Ta2W2Se3STe4, sheet by PBE -> ionization potential 4.98 eV
W2Se3S, sheet, +0.5% biaxial strain in its plane by PW91 (remark: doubtful) -> ionization potential 5.32 eV
MoS2, sheet, +3% uniaxial strain along a shortest lattice vector, other dimensions held by PBEsol -> ionization potential 5.78 eV
GeBrI, sheet, +1% biaxial strain in its plane by PBE (remark: doubtful) -> ionization potential 6.34 eV
WSSe, sheet, -2.4% biaxial strain in its plane by PBE (remark: doubtful) -> ionization potential 5.59 eV
GaSe, sheet by HSE03 -> ionization potential 6.23 eV
CrCl3, sheet, +3% biaxial strain in its plane by LDA -> ionization potential 6.52 eV
GeSnSSe3, sheet, on the lattice of TiSnSSe3 by HSEsol (remark: doubtful: the step to a band edge, which was taken from another method's bands, may not hold here) -> ionization potential 5.98 eV